First-principles data

PBEsol gives randomly distributed Li vacancies in Al3Li (Pm-3m) (5.8 per 100 lattice sites, or 23% of the Li sites) a theoretical density of 2.28 g/cm^3 and a (V − V_perfect)/V_perfect at equal number of lattice sites (uncertainty ≥ 0.5 pp) of -1.8 %. r2SCAN gives a hafnium–oxygen divacancy in monoclinic HfO2 (charge -2, on the O site with 3 Hf at 2.04 to 2.14 Å) a QTAIM charge of a single O atom 2.2 Å away from the defect centre of -1.21 e, a QTAIM charge of a single O atom 2.3 Å away from the defect centre of -1.21 e, a QTAIM charge of a single O atom 2.5 Å away from the defect centre of -1.27 e, a QTAIM charge of a single O atom 2.6 Å away from the defect centre of -1.27 e, a QTAIM charge of a single Hf atom 2.7 Å away from the defect centre of 2.59 e and a QTAIM charge of a single O atom 3.0 Å away from the defect centre of -1.31 e. r2SCAN+rVV10 predicts that the reaction O-Sn(NMe2)3* + OH → O-Sn(NMe2)2(OH)* + NMe2 (ligand's substitution by a radical; following O-H* + Sn(NMe2)4 → O-Sn(NMe2)3* + HNMe2; the grafted Sn is bonded to one O of the surface) on hydroxylated (101) surface of α-cristobalite SiO2, 4.9 OH nm⁻², all single silanols (1.63 nm² cell) (remark: an electron probably moves on adsorption; the saddle may be that of another motion; the surface has already gained unpaired spins) has a ZPE correction to the activation barrier, relative to the adsorbed state of -0.02 eV. r2SCAN on HSE06 geometries gives C on O's site in alpha-Al2O3 (R-3c) (charge 0, spin 1, about C2 symmetry, nucleus: C with 4 Al at 1.94 to 2.09 Å, part of the defect and with the most spin) a spin-up minus spin-down electron count in the atom's Voronoi cell of 1.428 electrons. PBEsol on r2SCAN geometries predicts that an added Ir atom in a-W50Si20N30 (relaxed from the largest voids, mean over sites) (remark: the same calculation in r2SCAN missed its lab check; a learned potential made the glass; single hops understate the barrier to diffusion) has a smallest single-jump activation barrier of 1.39 eV and an insertion energy at the transition state of the easiest hop, with respect to bulk Ir of 1.54 eV. PBEsol predicts that the Ni atom adsorbed on Ni–Si-terminated L12-Ni3Si(100) (top atoms shifted to the lowest form found in the cut's own cell) (remark: the same calculation in r2SCAN missed its lab check on pure metals' adatoms; uses lower magnetic states in which it wasn't relaxed) has a saddle-point energy for migration relative to the initial site of 0.23 eV and a Q (E_f + E_m) for the stoichiometric crystal at 300 °C of 1.03 eV. r2SCAN+rVV10 on r2SCAN geometries predicts that an added Cu atom in a-Hf2Si2O5N2 (charge +1, mean over cells) (remark: not checked against measurements; a learned potential made the glass) has an effective migration barrier over 10 Å, measured from the lowest site of 1.63 eV. LAK on r2SCAN geometries predicts that an O atom (bonded to 2 In and 1 Zn; 3.31 Å from the defect) at an O vacancy (charge 0; the missing O was bonded to 3 In; nearest metals In at 1.8 Å, In at 2.3 Å, In at 2.3 Å, Ga at 3.6 Å and Zn at 3.6 Å) in low-density a-InGaZnO4 (ρ = 5.53 g/cm³) (remark: such values missed their lab check; a learned potential made the glass) has a ¹⁷O quadrupolar coupling constant C_Q of 5.28 MHz. RPBE//rev-vdW-DF2 gives the dissociation of adsorbed CCC to adsorbed C2 and C on the Si termination of IrSi(011) (cell with b < a < c) an E_a from the adsorbed reactant of 1.65 eV. a collision-limit estimate on CCSD(T)//PBE0-D3(BJ) gives the gas-phase reaction Ru(CO)4(OH2) → Ru(CO)3(OH2) + CO (remark: not checked against measurements) a log10 k_∞ (s⁻¹), upper bound, 200 °C of 7.7, a log10 k_∞ (s⁻¹), upper bound, 300 °C of 9.5 and a log10 k_∞ (s⁻¹), upper bound, 400 °C of 10.7. optB88-vdW//rev-vdW-DF2 gives decomposition of adsorbed CC(O)O to adsorbed CO2 and adsorbed atomic carbon on the Ir(211) surface (remark: not checked against measurements) an energy change of the surface reaction, each species adsorbed on its own of -0.07 eV. RPBE on r2SCAN geometries gives V substituting for Mo at the (112) coherent twin boundary in Mo (Im-3m) (remark: not checked against measurements) a segregation energy at the site closest to the fault plane (negative = bound) of 0.133 eV and an E_seg at the most stable site near the fault, negative for binding of 0.080 eV. PBEsol + Boltzmann transport with a constant relaxation time predicts that Chevrel-type CdMo6Se8 (r2SCAN structure) (remark: the same calculation in r2SCAN missed its lab check on Hall coefficients for a constant mean free path) has an ordinary Hall coefficient R_0 at 295 K in a weak field parallel to a (negative for electron-like carriers) of 6.44 ×10⁻¹⁰ m³/C, a low-field ordinary Hall coefficient R_H at 295 K for B ∥ c of 8.54 ×10⁻¹⁰ m³/C and a direction-averaged ordinary low-field Hall coefficient R_H at 295 K (negative for electrons) of 7.14 ×10⁻¹⁰ m³/C. r2SCAN-D4//ωB97X-D3(BJ) gives the gas-phase ion-pair formation e⁻ + SnFI2 → SnI2⁺ (rearranged) + F⁻ + e⁻ (remark: not checked against measurements) a minimum energy thermochemically required for the reaction at 0 K of 8.69 eV. RPBE//rev-vdW-DF2 gives BH* on Ru(0001) (remark: the same calculation in rev-vdW-DF2 missed its lab check) an E_form using BH3 gas and H2 gas as references of -1.38 eV. LC-ωPBE-D3(BJ)/SMD//B3LYP-D4 predicts that Si–Ge bond cleavage in SiH2F-GeH3 (a cluster model of SiGe) by HF in aqueous solution (3 further explicit waters, etchant at 1 mol/L, associative path) (remark: this method missed its lab check; the change with temperature is unreliable; ωB97M-V's barriers for Ge and SiGe are far above those from measured etch rates) has a log₁₀(k_TST/s⁻¹) per bond (80 °C, [etchant] = 1 M) of -1.2. rev-vdW-DF2//r2SCAN+rVV10 gives the reaction Ru(C6H6)(chd) → Ru(chd)* + C6H6* (Ru(C6H6)(chd) = (benzene)(1,3-cyclohexadiene)ruthenium) at a full inhibitor layer of acetylacetone (enol) (bound by Hacac → C5H7O2* + ½ H2; 3.4 per nm²), less one molecule per cell, on bare TiN(100) surface (1.78 nm² cell) (remark: not checked against measurements) a ΔE_r for forming the adsorbed products from the non-interacting reactants of 0.58 eV. rev-vdW-DF2 predicts that Ta(NH)Br4(ads) → TaNBr4(ads) + H(ads) on ε-TaN(10-11) (N termination) has a r(N···H) of the scissile bond in the transition structure of 1.34 Å, a magnitude of the TS imaginary frequency with the slab atoms held fixed of 1592 cm⁻¹, a q_Bader(ads) at the TS of -1.18 e and a zero-point vibrational energy correction to the forward reaction barrier of -0.14 eV. optB88-vdW//rev-vdW-DF2 predicts that SiBr4/t-MoSi2(112) (Si-terminated) (remark: the same calculation in rev-vdW-DF2 missed its lab check on binding energies) has a ΔG_ads (harmonic approximation, 200 °C, 10 Pa) of 0.63 eV, a ΔG_ads (harmonic approximation, 300 °C, 10 Pa) of 0.88 eV and a ΔG_ads (harmonic approximation, 400 °C, 10 Pa) of 1.12 eV. RPA@PBEsol//r2SCAN+rVV10 gives AlMe3 adsorbed on β-Si3N4(0001) with 6.0 Si-H and 6.0 NH per nm² (coverage 0.67 per nm², intact) (remark: not checked against measurements; counts from the monomer, though the vapour can be largely dimers) an adsorption energy, negative when adsorption is favourable of -0.78 eV. rev-vdW-DF2 predicts that CH4* on Si-terminated Mo5Si3(110) has an internal C-H bond length of the adsorbate of 1.10 Å. HSE06 predicts that a near-interface Si_C defect in SiO2/4H-SiC(11-20) (6.8 Å into the 4H-SiC from interface 2, at a site bonded to 4 Si) (remark: one site in one model; this method missed its lab check) has an A_iso(29Si) of the atom with the highest spin population, q = +1 of -3.7 MHz. DD-PBE0 on HSE06 geometries gives Ta at an interstitial site in diamond cubic Si (charge 0, spin 1/2, about C3v symmetry, nucleus: Si with 4 Si at 2.35 to 2.48 Å and 1 Ta at 2.73 Å, 2.73 Å from the atom with the most spin, mean of 3 alike) (remark: sensitive to the k-mesh; the isotropic part lacks core polarization) a Fermi-contact hyperfine coupling a for silicon-29 of -5.39 MHz and a ²⁹Si anisotropic hyperfine parameter b (with A∥ = a + 2b) of -8.76 MHz. a collision-limit estimate on PBE0-D3(BJ) predicts that the gas-phase reaction MoF2 → MoF + F (remark: not checked against measurements) has a log10 k_∞ (s⁻¹), upper bound, 200 °C of -38.8, a log10 k_∞ (s⁻¹), upper bound, 300 °C of -29.3 and a log10 k_∞ (s⁻¹), upper bound, 400 °C of -22.5. r2SCAN predicts that wurtzite GaN with 8.33% Dy on the cation sublattice (stress-free, one quasi-random Ga44Dy4N48 cell) (remark: not checked against measurements) has an electromechanical coupling coefficient k_t² of 2.9 %. PBEsol on r2SCAN geometries gives Pt incorporated on the Ta sublattice in TaSi2 (P6222) (remark: not checked against measurements) a defect formation energy of dissolved Pt, chemical potentials fixed by bulk Pt and bulk Ta of 1.81 eV. a collision-limit estimate on PBE0-D3(BJ) predicts that the gas-phase reaction Hf(NMe2)3(Me-amd) → Hf(NMe2)2(Me-amd) + NMe2 (Me-amd: N,N'-dimethylacetamidinato) (remark: not checked against measurements) has a log10 k_∞ (s⁻¹), upper bound, 200 °C of -20.2, a log10 k_∞ (s⁻¹), upper bound, 300 °C of -13.2 and a log10 k_∞ (s⁻¹), upper bound, 400 °C of -8.2. ωB97M-V//PBE0-D3(BJ) gives the gas-phase reaction P(iBu)3 → PH(iBu)2 + Me2C=CH2 (remark: not checked against measurements) a ΔH‡ (298 K), one step of 314.3 kJ mol⁻¹, a single-step Gibbs free energy barrier at 298 K and 1 bar of 313 kJ mol⁻¹, a single-step Gibbs free energy barrier at 500 K and 1 bar of 312 kJ mol⁻¹ and a single-step Gibbs free energy barrier at 700 K and 1 bar of 310 kJ mol⁻¹. r2SCAN+rVV10 predicts that initially bare Ni(100), after adsorbing 4.2 H per nm² (0.96 nm² cell) (remark: a rebuilt layer, which a real surface needn't reach) has a back bonds broken per computational cell of 8. r2SCAN+rVV10 gives a 5-atom Pd cluster on bare tetragonal W2N(001), of the β-Mo2N type (lowest form found, unreacted with the surface) (remark: this method missed its lab check; rests on an intact structure that is metastable against reacting with the surface; the slab's magnetism may be an artefact; the surface is metastable, as it has a lower form) a fragmentation energy into adsorbed clusters of 3 and 2 atoms of 2.01 eV. r2SCAN gives an In atom (with a share of the trapped electrons; neighbours O at 2.09, 2.11 and 2.19 Å; nearest metal In at 2.81 Å; 3.85 Å from the defect) at interstitial H (charge -1; as a hydroxyl; nearest metals Zn at 2.4 Å, Ga at 2.5 Å, In at 2.6 Å, In at 2.7 Å and In at 2.8 Å) in non-crystalline In–Ga–Zn oxide with [In]:[Ga]:[Zn] = 5:1:3 (remark: not checked against measurements; a learned potential made the glass; metals trap two of the electrons, and in HSE06 such forms are almost never as stable as charge +1; without the cell's charged background, about 0.2 eV higher per unit of positive charge; with the core hole its sign may differ) an initial-state In 1s core-level binding energy shift relative to the In average in the defect-free film of 0.26 eV and an In 1s binding energy shift without final-state effects, relative to the same atom in the absence of the defect of 0.50 eV. r2SCAN+rVV10 predicts that a free-standing (011) film of 8 cation layers cut from polar orthorhombic (Pca21) ZrO2 (polar axis c, at +3% biaxial strain, bare, faces named by its polarization as cut) (remark: not checked against measurements; the film left that phase as it relaxed, and what it became depends on the search) has a d_1,2 (cation layers numbered from the P+ surface) of 1.029 Å, a d_2,3 (cation layers numbered from the P+ surface) of 2.539 Å, a d_3,4 (cation layers numbered from the P+ surface) of 1.166 Å, a d_4,5 (cation layers numbered from the P+ surface) of 2.456 Å, a d_5,6 (cation layers numbered from the P+ surface) of 1.166 Å and a d_6,7 (cation layers numbered from the P+ surface) of 2.538 Å.